[r2SCAN+rVV10, for the best-conducting or the mean polarisation] YSnS2 [R-3m] (remark: above a zero of ε1 at 2.04 eV that is too damped to count): energy ħω_pl of the lowest plasma resonance (highest-conductivity or mean polarisation) = 16.62 eV